First-principles data

Calculations on I41md NbAs(001) on Pm-3m CuAu3(100) with r2SCAN+rVV10 (remark: the work of separation and contact potential missed their lab checks) yield an ideal work of separation (W_sep) of 1.77 J/m2 and a V_CPD of -0.45 eV.
Calculations on Bi4Te3 (10-14) [R-3m] on a SiO2 (101) [I-42d] substrate with r2SCAN+rVV10 yield an ideal work of separation (W_sep) of 0.19 J/m2 and an interfacial dipole of -1.08 eV.
Calculations on IrO2 (110) [P4_2/mnm] on a SiO2 (001) [P4_12_12] substrate with r2SCAN+rVV10 (remark: this method failed a lab check: work of separation) yield an ideal work of separation (W_sep) of 1.31 J/m2.
Calculations on Mo2C (010) [Pbcn] on a Ca2Ga2O5 (010) [Ima2] substrate with r2SCAN+rVV10 (remark: this method failed a lab check: work of separation) yield an ideal work of separation (W_sep) of 2.23 J/m2.
Calculations on Mo (110) bonded to TiC (110) with r2SCAN+rVV10 yield a separation work of 4.81 J/m2, a work of adhesion Wad (at most 2γ_metal) of 4.81 J/m2 and an angle of contact of 65 °.
Calculations on Rb2S3 (010) [Cmc2_1] on a Cu2ZnSnS4 (001) [I-4] substrate with r2SCAN+rVV10 yield an ideal work of separation (W_sep) of 0.88 J/m2, a shortest interatomic distance across the interface of 2.24 Å and an interfacial dipole of -2.66 eV.
Calculations on NbN (10-11) [P-6m2] on a GeO2 (10-10) [P3_121] substrate with r2SCAN+rVV10 (remark: this method failed a lab check: work of separation) yield an ideal work of separation (W_sep) of 3.52 J/m2.
Calculations on NbP (001) [I4_1md] on a PtTe (0001) [R-3m] substrate with r2SCAN+rVV10 (remark: the work of separation and contact potential missed their lab checks) yield an ideal work of separation (W_sep) of 0.85 J/m2 and a V_CPD of -0.17 eV.
Calculations on Fm-3m KCl(100) on I-42d SiO2(001) with r2SCAN+rVV10 yield an ideal work of separation (W_sep) of 0.13 J/m2, a shortest interatomic distance across the interface of 2.75 Å and an interfacial dipole of -0.03 eV.
With r2SCAN+rVV10, we obtain for Pnma Ca2Sn(101) on R3m Ga3PO7(11-20) an ideal work of separation (W_sep) of 2.65 J/m2 and an interfacial dipole of -0.81 eV.
Calculations on LaNbO4 (110) [C2/c] on a SiO2 (01-11) [P3_221] substrate with r2SCAN+rVV10 yield an ideal work of separation (W_sep) of 1.40 J/m2 and an interfacial dipole of -1.96 eV.
With r2SCAN+rVV10, we obtain for Ag (111) bonded to rutile-type TiO2 (110) (remark: this method failed a lab check: a work of adhesion's change between two substrates) a separation work of 0.69 J/m2, a work of adhesion Wad (at most 2γ_metal) of 0.69 J/m2 and an angle of contact of 116 °.
Calculations on F-43m BP(111)B on Pmn21 AgCd2GaS4(110) with r2SCAN+rVV10 yield an ideal work of separation (W_sep) of 0.69 J/m2, a shortest interatomic distance across the interface of 1.75 Å and an interfacial dipole of -0.15 eV.
Calculations on PbTiO3 (100) [Pm-3m] on a MoS2 (0001) [R3m] substrate with r2SCAN+rVV10 yield an ideal work of separation (W_sep) of 0.50 J/m2, a shortest interatomic distance across the interface of 2.94 Å and an interfacial dipole of 0.19 eV.
With r2SCAN+rVV10, we obtain for CoGe (001) [C2/m] on an AlInP2 (001) [P-4m2] [zincblende (100)] substrate (remark: this method failed a lab check: work of separation) an ideal work of separation (W_sep) of 2.32 J/m2.
With r2SCAN+rVV10, we obtain for GaSb (100) [F-43m] on an InAs (100) [F-43m] substrate, fit 3 an ideal work of adhesion of 1.73 J/m2 and an interfacial dipole of 0.02 eV.
With r2SCAN+rVV10, we obtain for NbRuSb (110) [F-43m] on a Cu2O (110) [Pn-3m] substrate an ideal work of separation (W_sep) of 2.19 J/m2 and an interfacial dipole of 0.49 eV.
With r2SCAN+rVV10, we obtain for Co (100) [Fm-3m] on a Cr3C2 (001) [Pnma] substrate an ideal work of separation (W_sep) of 4.50 J/m2.
Calculations on P3121 AlAsO4(01-12) on I4/mmm Sr4As2O(001) with r2SCAN+rVV10 yield an ideal work of separation (W_sep) of 1.30 J/m2 and an interfacial dipole of 1.34 eV.
With r2SCAN+rVV10, we obtain for NbP (001) [I4_1md] on a PtSn (10-10) [P6_3/mmc] substrate (remark: the work of separation and contact potential missed their lab checks) an ideal work of separation (W_sep) of 1.45 J/m2 and a V_CPD of 0.09 eV.
With r2SCAN+rVV10, we obtain for I41/a SrZnF4(112) on I-42d SiO2(110) an ideal work of separation (W_sep) of 0.62 J/m2 and an interfacial dipole of 0.28 eV.
Calculations on Si (111) [Fd-3m] on a La2O3 (0001) [P-3m1] substrate with r2SCAN+rVV10 yield an ideal work of separation (W_sep) of 1.17 J/m2 and an interfacial dipole of 2.54 eV.
Calculations on AlP (100) [F-43m] on a GaP (100) [F-43m] substrate, fit 2 with r2SCAN+rVV10 yield an ideal work of adhesion of 3.07 J/m2.
Calculations on BiSe2 (10-1) [C2/m] on a CaMg2Sb2 (0001) [P-3m1] substrate with r2SCAN+rVV10 yield an ideal work of separation (W_sep) of 0.63 J/m2.
Calculations on Cm B4C(010) on P-3m1 Nd2O2S(01-11) with r2SCAN+rVV10 yield an ideal work of separation (W_sep) of 1.48 J/m2 and an interfacial dipole of 2.07 eV.
With r2SCAN+rVV10, we obtain for LaOCl (001) [P4/nmm] on a CaAgP (10-10) [P-62m] substrate an ideal work of separation (W_sep) of 0.66 J/m2, a shortest interatomic distance across the interface of 2.72 Å and an interfacial dipole of 0.19 eV.
With r2SCAN+rVV10, we obtain for Pbcn Mo2C(010) on P6/mmm FeSn(0001) an ideal work of separation (W_sep) of 3.85 J/m2, a shortest interatomic distance across the interface of 2.14 Å and a V_CPD of -0.58 eV.
Calculations on CuAu (101) bonded to graphite-type C (0001) with r2SCAN+rVV10 (remark: this method failed its lab check) yield a separation work of 0.48 J/m2 and a work of adhesion Wad (at most 2γ_metal) of 0.48 J/m2.
Calculations on GeO2 (10-10) [P3_121] on a BaNiO3 (10-10) [P6_3/mmc] substrate with r2SCAN+rVV10 yield an ideal work of separation (W_sep) of 1.03 J/m2, a shortest interatomic distance across the interface of 1.83 Å and an interfacial dipole of 3.86 eV.
Calculations on TaN (10-10) [P-62m] on a KMnF3 (111) [Pm-3m] substrate with r2SCAN+rVV10 (remark: this method failed a lab check: work of separation) yield an ideal work of separation (W_sep) of 1.93 J/m2.
With r2SCAN+rVV10, we obtain for Rh (111) [Fm-3m] on a SiO2 (100) [I-42d] substrate (remark: this method failed a lab check: work of separation) an ideal work of separation (W_sep) of 1.02 J/m2.
With r2SCAN+rVV10, we obtain for Pnma GeS(100) on P63/mmc Mg3BN3(10-12) an ideal work of separation (W_sep) of 1.14 J/m2.